formula; space group; case; method; remark; result
Ga2InTeSe2; Cm, No. 8; -; rVV10; doubtful: the gap is so narrow that the bands may be crossed or inverted; calculated minimum direct energy gap 0.160 eV
SrLi4As2; R-3m, No. 166; -; HSE06; -; "calculated minimum direct energy gap 2.123 eV; hole effective mass mh* harmonically averaged over directions 0.362 m_e"
BeCdSe2; Pmn21; (100) surface, 11.7 Å film; HISS; -; calculated minimum direct energy gap 3.375 eV
CrCa2N3; P-1, No. 2; (100) surface plane, 14.1 Å slab; HSE06; -; calculated minimum direct energy gap 2.093 eV